AcLi2BSe2S2 (space group #42)
functional: r2SCAN
total (electronic + ionic) dielectric constant: 11.3

Be3Hg3Se4Te2 (space group #156)
functional: r2SCAN
remark: doubtful: differences from other cells or methods may come from unequal k-meshes, smearings or other settings; without LO-TO splitting
highest-frequency Γ mode without LO–TO splitting: 543 cm-1

ZnTl2GeS4 (space group #121)
functional: HSE06
atomic volume: 24.4 Å^3/atom

PbAu5 (space group #155)
functional: MACE-MPA-0 (machine-learned potential)
remark: without LO-TO splitting
highest-frequency Γ mode without LO–TO splitting: 117 cm-1

Sr4Mg2SbAs3 (space group Cm)
functional: r2SCAN
atomic volume: 30.3 Å^3/atom

Fe3WSi2 (space group #123), uniaxially strained by -0.75% along [100]
functional: HSE12
lowest zone-center optical phonon frequency (negative if imaginary): 114.4 cm-1

Al4Cu5Hf (space group #123)
functional: PBEsol
heat of formation: -0.21 eV per atom

chalcopyrite MgGeP2, +1% (100) biaxial strain
functional: HISS+SOC
remark: without LO-TO splitting
highest-frequency Γ mode without LO–TO splitting: 401 cm-1